Calculations on an O atom (neighbours Ga at 1.81 Å (which has 4 O), Zn at 1.97 Å (5 O), In at 2.05 Å (4 O); 3.57 Å from the defect) at an O vacancy holding one H (charge 0; as H on metal; the missing O was bonded to 2 In, 1 Ga and 1 Zn; nearest metals In at 1.6 Å, Ga at 2.3 Å, Zn at 2.3 Å, In at 2.4 Å and Ga at 3.4 Å) in amorphous InGaZnO$_{4}$ quenched at 3 K/ps with HSE06 on r2SCAN geometries (remark: a learned potential made the glass; it may ionize in a larger cell; this form is never the stable one in HSE06) yield a s-like net spin within the atom's PAW radius of 0.007 electrons and an on-site p spin magnetisation within the PAW radius of 0.058 electrons.